Simulation summary

compound, symmetry, system, functional, remark, result
InGaO3 II, -, "Re_Ga, with 25% rhenium", DFT-PBEsol, doubtful, net spin moment of the cell 0.369 μB; largest spin moment on one atom 0.271 μB
rhombohedral manganese chromium gallium sulfide Mn2Cr3GaS8, "R-3m, #166", "neutral v_Cr, 28 atoms per supercell", vdW-DF, -, net spin moment of the cell 2 μB; largest spin moment on one atom 3.942 μB
rhombohedral scandium cobalt tin oxide Sc2CoSnO6, "R3, #146", "N_O (site 1 of 2), substituted fraction x = 1/24", DFT-r2SCAN, doubtful: two programs disagree under PBEsol, net spin moment of the cell 13 μB
triclinic Cd4Zn2S5Te, "P1, #1", "Sb_S (site 5 of 5), substituted fraction x = 1/10", DFT (LDA), doubtful, net spin moment of the cell 0.330 μB; largest spin moment on one atom 0.147 μB
wolframite-type GaTaO4, "P2/c, #13", "Ni_Ta, substituted fraction x = 1/4", r²SCAN-L, -, net spin moment of the cell 1 μB; largest spin moment on one atom 0.285 μB
orthorhombic CuSiO3, "Pmma, #51", "Se_O (2-fold site), substituted fraction x = 1/18", r²SCAN+rVV10, not the ground state, net spin moment of the cell 6 μB; largest spin moment on one atom 0.724 μB
trigonal In6Te2Se3S, "P3m1, #156", "Sn_In (site 6 of 6), substituted fraction x = 1/18", r²SCAN+D3(BJ), doubtful, net spin moment of the cell 0.375 μB; largest spin moment on one atom 0.059 μB
trigonal intermetallic Ni7Ag2, "P-31m, #162", "neutral v_Ni (next to 6 Ag and 6 Ni), 27 atoms per supercell", DFT (LDA), doubtful, net spin moment of the cell 11.13 μB
BaSr2AlO4F, I4/mcm, "Y substituting for Sr, 1 in 8", DFT-r2SCAN, -, net spin moment of the cell 1 μB; largest spin moment on one atom 0.339 μB
rhombohedral CoB2SnO6, "R-3, #148", "Sb_Sn, substituted fraction x = 1/4", r²SCAN+rVV10, -, net spin moment of the cell 11 μB; largest spin moment on one atom 2.669 μB
Ba4GaTaO8, Cmmm, "Rb substituting for Ba (site 1 of 2), 8.33% Rb", r²SCAN+D3(BJ)-ATM, -, net spin moment of the cell 1 μB; largest spin moment on one atom 0.226 μB
cubic intermetallic SrCaPt, "F-43m, #216", "neutral v_Pt, 48 atoms per supercell", SCAN+rVV10, "doubtful: the moment doesn't fit the electron count, so bands are partly filled on this k-mesh", net spin moment of the cell 1.246 μB; largest spin moment on one atom 0.017 μB
rhombohedral manganese copper selenide Mn3Cu3Se8, "R-3m, #166", "Fe_Cu (4-fold site), substituted fraction x = 1/6", DFT-HSE06, -, net spin moment of the cell 23.04 μB; largest spin moment on one atom 3.871 μB
rock-salt MgO, -, "Ag_Mg, substituted fraction x = 1/16", mTASK, -, net spin moment of the cell 1 μB; largest spin moment on one atom 0.438 μB
H-type La2Si2O7, -, "neutral v_Si (site 1 of 4), 44 atoms per supercell", PBEsol+SOC, -, "net spin moment of the cell 1.985 μB; largest spin moment on one atom 0.773 μB; largest orbital moment on one atom, in size 0.001 μB"
Ba2CuGe2O7, P-421m, "N substituting for O (next to 2 Ge), 1 in 28", DFT-PBEsol, -, net spin moment of the cell 5 μB; largest spin moment on one atom 0.679 μB
orthorhombic In2Al2PAs3, "Amm2, #38", "Sn_As (site 1 of 2), substituted fraction x = 1/12", r²SCAN+D3(BJ)-ATM, -, net spin moment of the cell 0.909 μB; largest spin moment on one atom 0.137 μB
monoclinic In7AlP2Sb6, "Pm, #6", "Ti_In (site 3 of 7), substituted fraction x = 1/14", DFT-PBEsol, -, net spin moment of the cell 0.926 μB; largest spin moment on one atom 0.688 μB
Mg2BeCdS4, R3m, "Ag substituting for Cd (site 1 of 2), 1 in 6", DFT-PBEsol, "doubtful: the moment doesn't fit the electron count, so bands are partly filled on this k-mesh", net spin moment of the cell 0.524 μB; largest spin moment on one atom 0.092 μB
stannite Cu2HgSnSe4, "I-42m, #121", "Be_Sn, substituted fraction x = 1/4", DFT-r2SCAN, "doubtful: the moment doesn't fit the electron count, so bands are partly filled on this k-mesh", net spin moment of the cell 0.886 μB; largest spin moment on one atom 0.050 μB
monoclinic strontium aluminum arsenide Sr3Al2As4, "C2/c, #15", "Ti_Al, substituted fraction x = 1/8", DFT-r2SCAN, -, net spin moment of the cell 1 μB; largest spin moment on one atom 0.750 μB
tetragonal TiSiC2, "P-4m2, #115", "B_C, substituted fraction x = 1/16", N12, -, net spin moment of the cell 1 μB; largest spin moment on one atom 0.241 μB
Ba2V3O9, P21, "Rh substituting for V (site 2 of 3), 1 in 6", r²SCAN+D3(BJ)-ATM, -, net spin moment of the cell 2 μB; largest spin moment on one atom 0.694 μB
ilmenite-type ZnSnO3, R-3, "P substituting for Zn, 25% P", r²SCAN+D3(BJ)-ATM, -, net spin moment of the cell 1 μB; largest spin moment on one atom 0.166 μB
monoclinic GaAlBN3, "Cc, #9", "neutral v_B, 36 atoms per supercell", DFT (LDA), "doubtful: the cell, or its vacuum, may be too small for this result", net spin moment of the cell 1 μB; largest spin moment on one atom 0.518 μB
trigonal CsMnO6At, "P312, #149", "neutral Cs_i, 27 atoms per supercell", DFT-PBEsol, -, net spin moment of the cell 8 μB; largest spin moment on one atom 2.383 μB
hexagonal rubidium nickel bromide RbNiBr3, "P6_3/mmc, #194", "neutral v_Ni, 30 atoms per supercell", DFT-r2SCAN, not the ground state, net spin moment of the cell 8 μB; largest spin moment on one atom 1.488 μB
NbCoGe, F-43m, "W substituting for Nb, 1 in 8", RS-DDH, doubtful, net spin moment of the cell 0.249 μB; largest spin moment on one atom 0.054 μB
rhombohedral sodium manganese chloride Na2Mn3Cl8, "R-3m, #166", "F_Cl (3-fold site), substituted fraction x = 1/16", HLE17, -, net spin moment of the cell 29.96 μB; largest spin moment on one atom 4.637 μB
monoclinic Ge2OF4, "Cc, #9", "neutral v_F (site 1 of 4), 28 atoms per supercell", DFT (LDA), -, net spin moment of the cell 1 μB
orthorhombic potassium copper vanadium sulfide K2CuVS4, "Fddd, #70", "Cl_S, substituted fraction x = 1/16", DFT-PBEsol, -, net spin moment of the cell 1 μB; largest spin moment on one atom 0.772 μB
Cd5ZnS3Se3, R3, "neutral Cd vacancy (site 1 of 3), 24-atom cell", DFT-r2SCAN, "doubtful: the moment doesn't fit the electron count, so bands are partly filled on this k-mesh", net spin moment of the cell 1.426 μB; largest spin moment on one atom 0.279 μB